Calculated properties

At the mBEEF level, IrPtCu2Al4 (No. 35) shows a volume of 13 Å³ per atom.